formula	symmetry	case	method	remark	result
anti-Ruddlesden–Popper Ca$_4$As$_2$O	-	+2% [001] uniaxial strain	DFT-PBEsol	-	computed E$_g$ 1.15 eV
tungsten(VI) sulfide (WS$_3$)	P4/ncc	-	AM05	doubtful: it includes the strain energy of another functional's geometry	ΔH$_f$ -0.26 eV atom⁻¹
ordered W$_{0.375}$Mo$_{0.625}$N	P$\bar{6}$m2	(0001)-plane biaxial strain: -2.25%, cell clamped out of plane	DFT-r2SCAN	-	DOS within ~0.4 eV of E$_F$ 0.346 states/eV per atom; E(ε) − E(0) 30.76 meV/atom; mean in-plane normal stress in the tension-positive convention -22.45 GPa
Ru2CeSi2	I4/mmm, #139	-	SevenNet-0 (machine-learned potential)	without LO-TO splitting	ω$_{max}$(Γ) 351 1/cm
intermetallic Rb$_4$Ni$_7$In$_2$	R$\bar{3}$m	-	DFT-PBE	-	volume 24.7 Å³/atom
Sn$_2$Si$_2$CGe$_3$	R3m	1 GPa	DFT-r2SCAN	-	DOS within ~0.2 eV of E$_F$ 0.163 states/eV per atom
zinc gallium aluminum oxide Zn$_2$GaAl$_3$O$_8$	Cm	-	SevenNet-l3i5 (machine-learned potential)	-	lowest zone-centre optic mode frequency (negative when imaginary) 100.7 1/cm
PtSSe	C2/m	-0.8% isotropic strain within the (001) plane	PBE+D3(BJ)	doubtful	DOS within ~0.2 eV of E$_F$ 0.150 states/eV per atom